Simulation summary

r²SCAN run on a-In–Ga–Zn–O with cation ratio In:Ga:Zn = 5:1:6, Zn atom (bonded to 4 O; 2.97 Å from the defect) at interstitial H (charge +1; as a hydroxyl; nearest metals Zn at 2.4 Å, Zn at 2.6 Å, In at 2.7 Å, In at 2.9 Å and Zn at 3.0 Å) (remark: not checked against measurements; a learned potential made the glass; without the cell's charged background, about 0.2 eV higher per unit of positive charge; with the core hole its sign may differ) finished: initial-state ΔBE(Zn 1s) vs. the Zn mean in the defect-free film = 0.09 eV, Zn 1s BE shift (initial state only, same atom, defective minus pristine) = 0.01 eV
scalar-relativistic r2SCAN run on two-atom system of uncharged Ag and In in free space, lowest electronic state found, head-on collision, vs. center-of-mass energy (remark: not checked against measurements) finished: r_min(E = 1000 eV) = 0.713 angstrom, r_min(E = 3000 eV) = 0.515 angstrom
PBEsol on r2SCAN+rVV10 geometries run on isolated slab with 6 metal-atom layers built from bulk P21/c HfO2 in the (100) orientation, surface loading of 1 NH3 for every 27 Å² of each face (remark: not checked against measurements) finished: γ_surf (mean of both faces, relative to the crystal and free NH3 at 0 K) = 0.87 J m-2, energy with respect to the bulk monoclinic (P21/c) phase and isolated NH3 at 0 K = 245.6 meV per cation, ΔE per adsorbed NH3 with respect to the clean film (negative when adsorption is favored) = -1.608 eV
PBEsol ΔSCF on HSE06 geometries run on amorphous HfO2/amorphous InGa3Zn2O8 heterostructure, O atom (bonded to 1 Ga at 1.89 Å, 1 Zn at 1.99 Å and 1 Hf at 2.10 Å; 0.7 Å into the amorphous InGa3Zn2O8 from the interface) in a stack (remark: atoms' shifts narrowly missed their lab check; one small model of the interface) finished: O 1s XPS peak shift towards higher binding energy from the average position inside the amorphous InGa3Zn2O8 = -0.46 eV, initial-state O 1s core-level shift with respect to the average line position inside the a-InGa3Zn2O8 = -0.38 eV, O 1s final-state shift vs. the mean BE inside the a-InGa3Zn2O8 layer = -0.08 eV
r2SCAN+rVV10 run on 3-atom Al cluster on α-SiO2(101) (cristobalite) with a surface F density of 4.9 nm⁻², most stable horizontal arrangement finished: shortest Al-Al distance in the cluster = 2.50 angstrom, d_min(F_surf) = 3.49 angstrom, Σq_Bader over the cluster atoms = 0.12 e, ms of the cluster (Hirshfeld, net) = 0.9 μB, cluster–substrate binding energy excluding the relaxation of the detached cluster (positive = bound) = 0.34 eV
transition-state theory on PBE0-D3(BJ) run on gas-phase reaction GeCl3(NHtBu) → GeCl3(NH2) + Me2C=CH2 (remark: not checked against measurements) finished: log10 of the high-pressure-limit rate constant in s⁻¹ at 200 °C = -14.2, log10 of the high-pressure-limit rate constant in s⁻¹ at 300 °C = -9.3, log10 of the high-pressure-limit rate constant in s⁻¹ at 400 °C = -5.8
r2SCAN+rVV10 run on one Sc atom on a free-standing graphene monolayer with a divacancy and 4 substitutional O at its rim, landing site, 70 atoms in the sheet supercell finished: φ on the metal-atom side = 3.64 eV
B2GP-PLYP-D3(BJ)//ωB97X-D3(BJ) run on the gas-phase dissociative ionization e⁻ + IrCp(CO)2 → IrCp(CO)⁺ + CO + 2 e⁻ (remark: not checked against measurements) finished: thermochemical threshold at 0 K = 10.13 eV
r²SCAN run on 4H-SiC (P63mc), interstitial Si, 4H polytype, charge +2 (remark: such values missed their lab check; the frozen core may make Si's shifts 10 to 20% too large) finished: initial-state Si 2p core-level binding energy shift relative to the pristine crystal for an atom 0.0 Å from the defect center = 1.07 eV, mean initial-state Si 2p binding energy shift of 3 atoms at 2.3 Å from the defect centre, relative to the pristine crystal = 1.06 eV, mean initial-state Si 2p binding energy shift of 3 atoms at 2.4 Å from the defect centre, relative to the pristine crystal = 1.59 eV
ωB97M-V//ωB97X-D3(BJ) run on gaseous WO2(NEtMe)2, name: bis(ethylmethylamido)dioxotungsten (remark: not checked against measurements) finished: VIE = 8.32 eV, adiabatic ionization energy = 8.05 eV, AEA = 0.62 eV, anion VDE = 1.66 eV
r2SCAN with semicore states run on a-InGaZnO4 (cooling rate 270 K/ps), In atom (bonded to 5 O at 2.12 to 2.19 Å), no defects, quench #1 (remark: such values missed their lab check, which had only other elements; a learned potential made the glass; the sign means little, as η is near 1) finished: indium-115 quadrupolar coupling C_Q = -178 MHz
DD-PBE0 on HSE06 geometries run on rutile titanium(IV) oxide (P4_2/mnm, #136), Al-vacancy pair (AlTi–VO), charge 0, spin 1/2, about C1 symmetry, nucleus: Ti with 6 O at 1.91 to 2.01 Å, 3.54 Å from the atom with the most spin (remark: hardly checked against measurements for such a metal; much of the isotropic part may be the PAW potential's error; the orbital term is left out, and may be large) finished: ⁴⁷Ti isotropic hyperfine coupling constant = -3.45 MHz
r2SCAN ΔSCF run on amorphous In-Ga-Zn oxide (In:Ga:Zn = 2:1:2), Ga atom (neighbours O at 1.81, 1.83 and 1.86 Å; H at 1.66 Å; nearest metal Zn at 3.02 Å; 1.63 Å from the defect) at an O vacancy holding one H (charge +1; as H on metal; the missing O was bonded to 1 In, 1 Ga and 1 Zn; nearest metals Ga at 1.6 Å, Zn at 2.0 Å, In at 2.4 Å, Zn at 3.5 Å and Zn at 3.7 Å) (remark: not checked against measurements; a learned potential made the glass; without the cell's charged background, about 0.2 eV higher per unit of positive charge) finished: Ga 2p XPS binding energy shift vs. the mean over Ga atoms in the defect-free film = 0.42 eV
HSE run on diamond-cubic germanium, interstitial H atom (H_i) (remark: this method missed its lab check) finished: highest stable defect charge state = 1 e, minimum stable charge state = -1 e
B2GP-PLYP-D3(BJ)//ωB97X-D3(BJ) run on the gas-phase dissociation AlH2Br → AlH2 + Br (remark: not checked against measurements) finished: bond dissociation energy D_0 = 4.39 eV
ωB97M-V/SMD//B3LYP-D4 run on the aqueous cleavage of the Ge-N bond of Ge(OH)3-NHGeH3 (a cluster model of germanium oxynitride) by H3PO4, 3 further explicit waters, etchant at 1 mol/L, associative path (remark: this method missed its lab check) finished: electronic complexation energy (reactant complex minus separated reactants) = -82.2 kJ/mol, electronic energy of TS1 (Ge–O bond formation) relative to the isolated reactants = -78.1 kJ/mol, electronic energy change on forming the intermediate adduct from the isolated reactants = -115.0 kJ/mol, electronic energy of the second saddle point (Ge-N breaking) relative to the separated-reactant asymptote = -60.1 kJ/mol, electronic energy of the post-reaction complex with respect to the separated reactants = -119.2 kJ/mol
ωB97M(2)//PBE0-D3(BJ) run on the gas-phase reaction Ti(nPr)(OMe)3 → Ti(OMe)3 + nPr finished: bond dissociation enthalpy (BDE) at 298 K = 227.9 kJ/mol
HSE06 ΔSCF on r2SCAN+rVV10 geometries run on (0001) face of wurtzite-structure ZnO after hydroxylation, carrying 5.6 OH bridges per nm², surface Zn atom (bonded to 4 O; 1.3 Å below the adsorbate-free surface's top heavy atom; one of 2 alike) beside reacted acetylacetone (enol) (split into C5H7O2 (on Zn) and H (on O)), at a coverage of 0.92/nm² (remark: the slab has an unscreened polarization field; the slab's own field lowers the top's lines by roughly 0.2 eV against the substrate's; other products may be lower) finished: zinc 2p3/2 core-electron binding energy shift (ΔCEBE) from the same level in the substrate = 0.53 eV
transition-state theory on r2SCAN+rVV10 run on clean ruthenium (0001) surface, isopropoxodimethylaluminium adsorbed on a full inhibitor layer of acetic acid (bound by AcOH → C2H3O2* + ½ H2; 7.6 per nm²), A = 1.57 nm², P = 10 Pa (remark: not checked against measurements; the inhibitors move aside, over an unknown barrier; with estimated vibrations) finished: log10(equilibrium coverage) of the molecularly adsorbed species at 250 °C, as a fraction of sites and with reactions neglected = -4.8
GGA-PBEsol run on Pb solute occupying a host-atom site in the Σ5 (210)/[001] symmetric tilt GB of fcc Al, 32-site bicrystal, 4.0 Å wide at its narrowest, GBs every 15 Å, one Pb atom per 0.18 nm² of GB, strained along the GB normal at 0 K with lateral lattice constants fixed, ε = 0 at the pristine bicrystal length, positive = tensile finished: normal component of stress at 0% extension = -5.1 GPa, normal component of stress at 3% extension = -1.7 GPa, normal component of stress at 6% extension = 1.4 GPa, normal component of stress at 9% extension = 3.7 GPa, normal component of stress at 12% extension = 4.9 GPa, normal component of stress at 15% extension = 5.8 GPa
GGA-PBEsol run on a single Au adatom on θ-TaN(0001), with a full layer of NH in the places of the next N, unreacted with the surface (remark: the same calculation in r2SCAN+rVV10 missed its lab check; an idealized termination) finished: adatom adsorption energy vs. free atom, sign chosen so that positive means bound = 1.36 eV
RPBE on r2SCAN+rVV10 geometries run on a shorted capacitor of wurtzite GaN (0001) between B-ended ZrB2(0001) electrodes, 8 cation planes thick, AlB2-type ZrB2 strained to fit the film, abrupt single-domain model (remark: the same calculation in r2SCAN+rVV10 missed its lab check; sensitive to the k-mesh; a band edge is near the Fermi level in r2SCAN+rVV10, so carriers may spill into the film; includes any change in the interface's bonding) finished: n-type Schottky barrier for P away from the electrode relative to P toward it = -1.25 eV
harmonic transition-state theory on rev-vdW-DF2 run on step in which adsorbed NH3 and adsorbed I react to give adsorbed NH2 and adsorbed HI on Ir(111) (remark: this method missed its lab check on barriers; no saddle, and the path may rise further) finished: log10 of the forward rate constant in s⁻¹ at 200 °C, per site at unit coverages = -13.3, log10 of the forward rate constant in s⁻¹ at 300 °C, per site at unit coverages = -8.5, log10 of the forward rate constant in s⁻¹ at 400 °C, per site at unit coverages = -5.1, log10 of the site-normalized backward rate constant in s⁻¹ at unit coverages, 300 °C = 8.6
DD-RSH-CAM run on GeSi3 (P-4m2), interstitial Au, an ordered alloy (remark: a lower state may be missing; spin-orbit coupling matters here, and is left out; less sure for a partly filled d or f shell; a charge may not be stable; this method missed its lab check) finished: (+1/0) defect level above the top of the valence band = 0.68 eV, (+1/0) defect level below the bottom of the conduction band = 0.21 eV, (0/-1) defect level above the top of the valence band = 0.81 eV, (0/-1) defect level below the bottom of the conduction band = 0.08 eV
GGA-PBEsol run on beryllium- and tin-codoped wurtzite GaN, with 8.33% and 8.33% of cation sites occupied, respectively, fully relaxed, single Ga40Be4Sn4N48 SQS (remark: not checked against measurements) finished: thickness-extensional coupling factor squared, k_t² = 1.6 %
rev-vdW-DF2 on r2SCAN+rVV10 geometries run on amorphous H12Si108 (a-Si:H, 10 at.% H), reaction Si-Si + H2 → Si-H + H-Si of one molecule with one Si-Si bond, cleaving one typical 2.36 Å bond, attacked Si 4-fold and leaving Si 4-fold coordinated by Si, angles to the bond at the leaving atom 88°, 102° and 111° (remark: the same calculation in r2SCAN+rVV10 missed its lab check on reaction energies; a learned potential made the glass; other bonds change too; some cells of the glass have a lower form) finished: ΔE_rxn (vs. free molecule + empty glass, negative = favourable) = 0.90 eV
r2SCAN+rVV10 run on isolated Cu adatom on one Ru layer pseudomorphic with Mo(110) (remark: the added element's arrangement is assumed) finished: adatom–Ru bond length (shortest) at the lowest-barrier diffusion transition state = 2.43 angstrom, saddle-point height over the outermost atom of the clean surface, lowest-energy hopping path = 1.90 angstrom, Bader charge at the saddle point of the lowest-barrier hop = -0.01 e, Hirshfeld spin moment (absolute value) of the diffusing adatom at the top of the lowest hopping barrier = 0.00 μB
GGA-PBEsol run on polar orthorhombic Hf0.5Zr0.5O2 (space group 29) with cation-site Sr at 3.12% and compensating O vacancies on 1.56% of the O sublattice, (001) film, -2% epitaxial strain, one Zr16Hf15SrO63 SQS supercell (remark: not checked against measurements) finished: mean static relative permittivity at constant strain = 22.9, low-frequency dielectric constant along the growth direction at constant strain = 24.9, ε∞ (mean) = 5.28, εa at fixed strain (static, long axis) = 20.0, low-frequency dielectric constant along [010], clamped cell = 23.6, static dielectric constant along the polar c axis at fixed strain = 24.9
scalar-relativistic r2SCAN run on two-atom system of uncharged Zn and Ba in free space, lowest electronic state found, relative to the separated-atom limit (remark: not checked against measurements) finished: interatomic potential energy U(r) at r = 0.3 Å = 9905.0 eV, interatomic potential energy U(r) at r = 0.35 Å = 6682.1 eV, interatomic potential energy U(r) at r = 0.4 Å = 4674.3 eV, interatomic potential energy U(r) at r = 0.45 Å = 3279.3 eV, interatomic potential energy U(r) at r = 0.5 Å = 2355.2 eV, interatomic potential energy U(r) at r = 0.6 Å = 1311.8 eV
r2SCAN+rVV10 run on SiMe3(OMe) adsorbed on hydroxylated monoclinic ZrO2(-111), with 4.5 bridging OH per nm², coverage 0.75 × 10¹⁴ cm⁻², molecular state (remark: not checked against measurements; a bond of the surface opens) finished: adsorption energy (negative if bound) = -1.06 eV
scalar-relativistic r2SCAN run on two-atom system of uncharged Ar and Sr in free space, unrestricted formalism, lowest electronic state obtained finished: ⟨S²⟩ at 3.25 Å = 0.00, ⟨S²⟩ at 3.5 Å = 0.00, ⟨S²⟩ at 3.75 Å = 0.00, ⟨S²⟩ at 4 Å = 0.00
r²SCAN run on hexagonal Ti2AlC (P6_3/mmc, #194), interstitial H atom (H_i), ground-state configuration, H adjacent to 1 Al and 3 Ti finished: lowest of the three local vibrational mode energies of H (host atoms fixed) = 148 meV, H vibrational energy ħω (middle of three modes, frozen host lattice) = 148 meV, highest of the three localised-mode energies of hydrogen (frozen host) = 182 meV